{"compound": "(10-10) Ta2Ni3Ge surface", "space_group": "P63/mmc, #194", "system": "12.6 Å thick", "method": "HSE12", "remark": "doubtful: it includes the strain energy of another functional's geometry", "specific surface energy [J m⁻²]": 2.63}
{"compound": "Sc2Co3Ga", "space_group": "P63/mmc", "system": "(10-10) surface, 8.6 Å film", "method": "PET-OMat-S (machine-learned potential)", "specific surface energy [J m⁻²]": 1.75}
{"compound": "(100) Mg5Zn4 surface", "space_group": "I4/mmm, #139", "system": "4.4 Å thick", "method": "PET-MAD-S 1.6 (machine-learned potential)", "specific surface energy [J m⁻²]": 0.86}
{"compound": "(110) MoCr surface", "space_group": "Pm-3m, #221", "system": "10.5 Å thick", "method": "MS-PBEl", "remark": "doubtful: it includes the strain energy of another functional's geometry", "specific surface energy [J m⁻²]": 3.16}